First-principles data

r2SCAN+rVV10 run on (10-10) surface of wurtzite ZnO with 3.0 HF per nm² adsorbed on the bare surface, reaction HF(g) → HF(surface, split or whole), surface area of 1.34 nm² per cell (remark: not checked against measurements) finished: mean reaction energy (from zero up to this coverage) = -1.73 eV, mean reaction energy (from 1.5 per nm² up to this coverage) = -1.70 eV
HSE06 run on α-Al2O3, C_O-V_O, charge -1, spin 1/2, about C1 symmetry, nucleus: O with 4 Al at 1.86 to 1.97 Å, 1.97 Å from the atom with the most spin finished: isotropic ¹⁷O hyperfine coupling a = -21.8 MHz, axial ¹⁷O hyperfine coupling b (A∥ = a + 2b) = -4.32 MHz, quadrupole coupling eQVzz/h of ¹⁷O = 2.10 MHz, field-gradient asymmetry η = 0.54, net spin on the atom (in its Voronoi cell) = 0.035 electrons, net s spin on the atom (in its PAW sphere) = 0.003 electrons
RPBE on r2SCAN+rVV10 geometries run on isolated Ir atom on a suspended pristine GaS monolayer (remark: not checked against measurements) finished: barrier to pass through the sheet from its deepest site = 2.79 eV
r²SCAN run on Al impurity at the Σ5 (310)[001] symmetric tilt grain boundary in face-centered cubic Ir, segregation site: most open Ir, boundary area per solute atom = 0.94 nm² (remark: this method missed its lab check) finished: segregation energy from a substitutional site in bulk Ir (negative if bound) = 0.01 eV